DFT-r2SCAN predicts that MgZnMoO5 (C2/m) has an average volume per atom of 14.0 Å3/atom. DFT (LDA) predicts that BaCs2SiO4 (C2/m, monoclinic) has a ΔHf of -2.74 eV/atom. DFT-r2SCAN gives the Cr2AgSe4 (01-15) surface (R-3m, rhombohedral) a surface energy σ of 0.43 J/m^2. DFT-r2SCAN predicts that the Ga6Ca4O13 (310) surface (I-43m, cubic) (remark: may be polar) has a surface energy σ of 1.37 J/m^2. G0W0 with spin-orbit coupling gives AsS3 (P321) a computed Eg of 3.38 eV. DFT-r2SCAN predicts that Cu12GeV4Te16 (I-43m) has a mass density of 6.01 g cm⁻³, a formation energy ΔEcp relative to the most competing phases of 82 meV atom⁻¹ and an E_coh of 3.41 eV/atom. a search for surface states (r2SCAN+rVV10) gives Mg9Sb2AsN3 (Cmmm, orthorhombic) (remark: may differ on a face or cut of like energy) a computed portion of the bandgap spanned by surface states of 0.18 eV, a computed in-gap extent of occupied surface states above the bulk VBM of 0.00 eV and a computed extension of empty surface states into the gap from the conduction band edge of 0.18 eV. DFT-r2SCAN predicts that the AlAuZn2S4 (11-20) surface (R-3m, rhombohedral) has an ionisation energy of 6.09 eV. DFT-r2SCAN predicts that Hf2Pb3O10 (Pca21, orthorhombic) has a mass density of 9.64 g cm⁻³, a formation energy ΔEcp relative to the most competing phases of 18 meV atom⁻¹ and an E_coh of 5.39 eV/atom. DFT-PBEsol predicts that WPt2 (Immm) has a mass density of 21.23 g cm⁻³, a formation energy ΔEcp relative to the most competing phases of -78 meV atom⁻¹ and a total DOS at the Fermi energy of 0.56 per eV per atom. DFT-r2SCAN gives Co4KP3 (P4/mmm, tetragonal) a ΔHf of -0.49 eV/atom. r2SCAN+rVV10 gives Ir4Sr5As4Br2F4 (P4/nmm, tetragonal) a mass density of 7.81 g cm⁻³, a formation energy ΔEcp relative to the most competing phases of -5 meV atom⁻¹, an E_coh of 5.23 eV/atom and a total DOS at the Fermi energy of 0.22 per eV per atom. r2SCAN+rVV10 gives LaSi (I41/amd) a net magnetic moment μ of 0.00 μB/atom. DFT-PBEsol predicts that KSc21B24Sb6N6 (P-62m) has a net magnetic moment μ of 0.00 μB/atom. DFT-r2SCAN predicts that the AlCaLiN2 (101) surface (P21/c, monoclinic) has a surface energy σ of 1.31 J/m^2. DFT-HSE06 gives AlNaSiTeSe2S (P1, triclinic) a computed Eg of 2.81 eV. DFT-r2SCAN gives Bi2Sr4Se (I-42d, tetragonal) a mass density of 5.68 g cm⁻³, a formation energy ΔEcp relative to the most competing phases of 33 meV atom⁻¹ and an E_coh of 3.48 eV/atom. DFT-HSE06 gives AcLuS3 (Pnma, orthorhombic) a computed Eg^dir of 1.49 eV. r2SCAN+rVV10 predicts that the As2TeSe2 (40-1) surface (C2/m, monoclinic) has a surface energy σ of 0.28 J/m^2. DFT-r2SCAN gives Bi2Nb3N (I4/mmm, tetragonal) a bulk modulus B0 of 52 GPa. r2SCAN+U, scaled to measurement gives HfAu2MgO4 (C2/c, monoclinic) a Mn²⁺ emission energy (r2SCAN+U) of 1.66 eV. r2SCAN+U gives Cu3Ba2O5 (Cmmm, orthorhombic) a net magnetic moment μ of 0.00 μB/atom. r2SCAN+rVV10 gives Al2TeS2 (I41md, tetragonal) an elastic shear modulus of 24 GPa and a modulus of elasticity of 58 GPa. DFT-r2SCAN predicts that the point defect V_Ti⁰ in Ti2Ge (P63/mmc, hexagonal) (Ti-rich) has a defect formation energy of 1.48 eV.